Calculated properties

GGA-PBEsol predicts that a (11-20)-oriented trigonal Mn1 Sb2 Si1 surface in #156 (t_film = 6.0 Å) has a N(E) within ~0.2 eV of EF of 0.459 states/eV per atom, a spin polarization near the Fermi level of 40.07 % and a highest spin moment of any atom of 3.784 μ_B.

PW91 gives a (11-20)-oriented trigonal Ag1 Cu1 In1 Pd1 surface in #156 (t_film = 9.1 Å) (remark: doubtful) a N(E) within ~0.2 eV of EF of 0.468 states/eV per atom.

GGA-PBEsol predicts that a (11-20)-oriented hexagonal C1 N2 Ti1 W2 surface in #187 (t_film = 5.7 Å) has a N(E) within ~0.2 eV of EF of 0.687 states/eV per atom.

PBE+D4 predicts that the (100) surface of epsilon-Cu3Sb in Pmmn (8.6 Å film) has a N(E) within ~0.2 eV of EF of 0.255 states/eV per atom.

DFT-LDA gives fcc La in #225 a N(E) within ~0.2 eV of EF of 1.718 states/eV per atom and a mean magnitude of the group velocity on the Fermi surface of 4.252 10⁵ m/s.

optB86b-vdW gives a (111)-oriented cubic Ag1 Sn2 surface in #225 (t_film = 3.9 Å) (remark: doubtful) a N(E) within ~0.2 eV of EF of 0.587 states/eV per atom.

GGA-PBE predicts that a (100)-oriented orthorhombic Fe1 Ni3 surface in #59 (t_film = 6.1 Å) has a N(E) within ~0.2 eV of EF of 1.202 states/eV per atom, a spin polarization near the Fermi level of -71.07 % and a highest spin moment of any atom of 2.939 μ_B.

GGA-PBEsol gives a (100) film of LaMnAs (about 8 Å thick (on the ordered crystal's own axes)) a N(E) within ~0.2 eV of EF of 0.900 states/eV per atom, a spin polarization near the Fermi level of -15.65 % and a highest spin moment of any atom of 1.798 μ_B.

r²SCAN predicts that orthorhombic ordered TaAs0.5P0.5 in #44 has a N(E) within ~0.2 eV of EF of 0.129 states/eV per atom.

r²SCAN predicts that a (100) thin film of O2 V1 (thickness: approx. 9 Å) has a N(E) within ~0.2 eV of EF of 0.334 states/eV per atom, a spin polarization near the Fermi level of 100 % and a highest spin moment of any atom of 1.139 μ_B.

LDA+SOC gives a (100) thin film of Si1 Ti1 (~11 Å thick, outermost Ti replaced by Ta) (remark: doubtful) a N(E) within ~0.2 eV of EF of 0.639 states/eV per atom.

RPBE predicts that a (10-10)-oriented hexagonal Au1 Zn1 surface in #194 (t_film = 3.4 Å) has a N(E) within ~0.2 eV of EF of 0.376 states/eV per atom.